Computed values

Formula; Symmetry; Theory; Result
ordered Sr0.5Ca0.5RuO3; Amm2; rev-vdW-DF2; average DOS within approximately ±0.2 eV of the Fermi level 0.651 states/eV per atom
CoAg2Cu; P-6m2; DFT (r2SCAN); "average DOS within approximately ±0.2 eV of the Fermi level 0.431 states/eV per atom; average band velocity magnitude at EF 6.510 10⁵ m/s; near-EF spin polarization -37.54 %; maximum local spin moment 2.098 μB"
HgInNaSr; P4/nmm; DFT (r2SCAN); average DOS within approximately ±0.2 eV of the Fermi level 0.569 states/eV per atom
ordered Sn0.25Ge0.625Si0.125; P3m1; DFT (r2SCAN); average DOS within approximately ±0.2 eV of the Fermi level 0.073 states/eV per atom